DFT results

Formula	Case	Theory	Remark	Lower-bound estimate of the decadic logarithm of the uptake-rate ratio of oxidised W to SiO2 at 250 °C	Lower-bound estimate of the decadic logarithm of the uptake-rate ratio of oxidised W to SiO2 at 400 °C	Lower-bound estimate of the decadic logarithm of the uptake-rate ratio of oxidised W to SiO2 at 550 °C	Upper estimate of the log10 relative uptake rate, surface-oxidized W versus SiO2, at 250 °C	Upper estimate of the log10 relative uptake rate, surface-oxidized W versus SiO2, at 400 °C	Upper estimate of the log10 relative uptake rate, surface-oxidized W versus SiO2, at 550 °C
amorphous WO3 slab model of tungsten native oxide with 4.1 OH/nm² relative to an amorphous SiO2 slab with 4.1 OH/nm²	initial uptake of MoCl5 with no inhibitor, gas-phase precursor at a pressure of 10 Pa	transition-state theory on optB88-vdW//r²SCAN+rVV10 (no better than guessing on published processes)	r2SCAN+rVV10 missed its lab check on sticking probabilities; first steps on ideal surfaces, not a film's selectivity; one patch of a glass that a learned potential made; the limits are for a further step that takes 1 s or no time; the slab has a lower form; this approach missed its lab check on selectivity; uptake on SiO2 may be too low; uptake on oxidised W may be too low	-1.9	-1.8	-1.5	0.0	0.4	0.7